Computed values

r2SCAN+D3(BJ) run on CCl3F3Ge (C2/m, No. 12), ε_[100] = +1%, uniaxial finished: energy relative to the unstrained cell = 0.095 meV/atom, uniaxial stress, positive in tension = 0.115 GPa
PET-OMat-S (machine-learned potential) run on zinc gallium selenide (Fd-3m, No. 227), -4.5% uniaxial deformation along [110], cell otherwise fixed finished: energy relative to the unstrained cell = 16.78 meV/atom, uniaxial stress, positive in tension = -5.473 GPa
MACE-MPA-0 (machine-learned potential) run on Fe5Co2 (C2/m), -1.5% uniaxial strain along [010] finished: energy relative to the unstrained cell = 1.513 meV/atom, uniaxial stress, positive in tension = -2.749 GPa
PET-OMat-S (machine-learned potential) run on Fe2PtRh5 (I4/mmm, No. 139), +3% (001) biaxial strain, out-of-plane dimension fixed finished: energy relative to the unstrained cell = 39.05 meV/atom, mean in-plane stress, positive in tension = 13.91 GPa
PET-OMAD-S+D3(BJ) (machine-learned potential) run on ClGaS (Amm2, No. 38), -0.75% (001) biaxial strain (remark: doubtful: it relaxed to a cell whose proportions differ from the given one's by over 8%) finished: energy relative to the unstrained cell = 0.683 meV/atom, mean in-plane stress, positive in tension = -0.635 GPa
optB88-vdW run on B2 IrAl (Pm-3m), +0.75% biaxial strain in the (111) plane finished: energy relative to the unstrained cell = 1.993 meV/atom, mean in-plane stress, positive in tension = 2.781 GPa
DFT (PBEsol) run on O8TiZr3 (I-42m, No. 121), +1.6% (001) biaxial strain, out-of-plane dimension fixed finished: energy relative to the unstrained cell = 8.906 meV/atom, mean in-plane stress, positive in tension = 8.414 GPa
GFN1-xTB (tight binding) run on Al3As3GaSb (P3m1, No. 156), +2.4% (0001) biaxial strain, out-of-plane dimension fixed finished: energy relative to the unstrained cell = 11.71 meV/atom, mean in-plane stress, positive in tension = 3.172 GPa
hybrid DFT (HSE06) run on AgAuLa6O12 (C2/m, No. 12), -3% (001) biaxial strain (remark: doubtful: two programs disagree under PBEsol) finished: energy relative to the unstrained cell = 24.34 meV/atom
rev-vdW-DF2 run on nitrogen (P-1, No. 2), ε_[010] = -0.75%, uniaxial finished: energy relative to the unstrained cell = 0.088 meV/atom, uniaxial stress, positive in tension = -0.027 GPa
vdW-DF2 run on Pb3Se5Sn2 (I4/mmm, No. 139), -0.5% (001) biaxial strain finished: energy relative to the unstrained cell = 0.573 meV/atom, mean in-plane stress, positive in tension = -0.546 GPa
DFT (PBEsol) run on AsGa2In2Sb3 (R-3m, No. 166), ε_[0001] = -1.5%, uniaxial finished: energy relative to the unstrained cell = 0.455 meV/atom, uniaxial stress, positive in tension = -0.412 GPa
PET-OMat-S (machine-learned potential) run on GeO4Si3Sr12 (Pm, No. 6), ε_[001] = +1.5%, uniaxial finished: energy relative to the unstrained cell = 1.172 meV/atom, uniaxial stress, positive in tension = 0.907 GPa
DFT-LDA run on molybdenum(VI) oxide-II (P21/m, No. 11), -1.5% (001) biaxial strain, out-of-plane dimension fixed finished: energy relative to the unstrained cell = 6.453 meV/atom, mean in-plane stress, positive in tension = -6.085 GPa
SevenNet-l3i5 (machine-learned potential) run on Ga2LaMgNi2 (P-3m1, No. 164), +2.4% (0001) biaxial strain finished: energy relative to the unstrained cell = 10.38 meV/atom, mean in-plane stress, positive in tension = 3.779 GPa
PET-OMat-S (machine-learned potential) run on BaPb3 (R-3m, No. 166), +0.8% (0001) biaxial strain finished: energy relative to the unstrained cell = 0.725 meV/atom, mean in-plane stress, positive in tension = 0.403 GPa
DFT (PBEsol) run on Cu5Ta3 (P4/mmm, No. 123), +2.4% (001) biaxial strain (remark: doubtful) finished: energy relative to the unstrained cell = 8.200 meV/atom
PET-MAD-S 1.6 (machine-learned potential) run on zinc-blende magnesium selenide, shear strain of +2.25% between the [001] and [110] directions finished: energy relative to the unstrained cell = 1.168 meV/atom, shear stress = 0.602 GPa
vdW-DF-C09 run on ZnHgSSe (P3m1), -4.5% biaxial strain in the (10-10) plane finished: energy relative to the unstrained cell = 22.83 meV/atom, mean in-plane stress, positive in tension = -3.513 GPa
MACE-MPA-0 (machine-learned potential) run on LaSc2Si4 (Immm), -1% biaxial strain in the (001) plane finished: energy relative to the unstrained cell = 2.389 meV/atom, mean in-plane stress, positive in tension = -1.994 GPa
PET-OMat-S (machine-learned potential) run on IrMnRhV (Pmmm, No. 47), +3% (001) biaxial strain finished: energy relative to the unstrained cell = 23.91 meV/atom, mean in-plane stress, positive in tension = 9.091 GPa
PET-OMAD-S (machine-learned potential) run on hafnium sesquioxide (C2/m, No. 12), ε_[010] = -1.5%, uniaxial finished: energy relative to the unstrained cell = 2.048 meV/atom, uniaxial stress, positive in tension = -3.429 GPa
PET-MAD-S 1.6 (machine-learned potential) run on GeSi (P-6m2, No. 187), +1.5% (10-10) biaxial strain, out-of-plane dimension fixed finished: energy relative to the unstrained cell = 5.813 meV/atom, mean in-plane stress, positive in tension = 2.756 GPa
MACE-MPA-0 (machine-learned potential) run on L21 Fe2GaTi, +1.5% (001) biaxial strain, out-of-plane dimension fixed finished: energy relative to the unstrained cell = 6.633 meV/atom, mean in-plane stress, positive in tension = 5.416 GPa
PET-OMat-S (machine-learned potential) run on Br6Rb2U (Fm-3m, No. 225), +3% (001) biaxial strain finished: energy relative to the unstrained cell = 2.322 meV/atom, mean in-plane stress, positive in tension = 0.288 GPa
SevenNet-l3i5+D3(BJ) (machine-learned potential) run on Ti3Si4C7 (R3m), +0.8% biaxial strain in the (0001) plane finished: energy relative to the unstrained cell = 1.519 meV/atom, mean in-plane stress, positive in tension = 2.671 GPa
DFT (PBEsol) run on CoNb2 (P-3m1, No. 164), -3% (0001) biaxial strain, out-of-plane dimension fixed finished: energy relative to the unstrained cell = 42.11 meV/atom, mean in-plane stress, positive in tension = -15.18 GPa
r2SCAN+D3(BJ)-ATM run on C16H4Cl4N4 (P-1, No. 2), +1% (010) biaxial strain, out-of-plane dimension fixed finished: energy relative to the unstrained cell = 0.187 meV/atom, mean in-plane stress, positive in tension = 0.227 GPa
SevenNet-l3i5 (machine-learned potential) run on AsBiK6 (P-6m2, No. 187), -0.5% (10-10) biaxial strain finished: energy relative to the unstrained cell = 0.113 meV/atom, mean in-plane stress, positive in tension = -0.084 GPa
PET-OMAD-S (machine-learned potential) run on cubic titanium carbide, ε_[110] = +0.5%, uniaxial finished: energy relative to the unstrained cell = 0.260 meV/atom, uniaxial stress, positive in tension = 1.765 GPa
DFT (PBEsol) run on FeRh4AuGa2 (P4/mmm), +3% biaxial strain in the (001) plane finished: energy relative to the unstrained cell = 0.742 meV/atom, mean in-plane stress, positive in tension = 0.206 GPa
EAM (force field) run on AgCo7Ta4 (R-3m, No. 166), -3% uniaxial deformation along [1-100], cell otherwise fixed finished: energy relative to the unstrained cell = 11.18 meV/atom, uniaxial stress, positive in tension = -9.033 GPa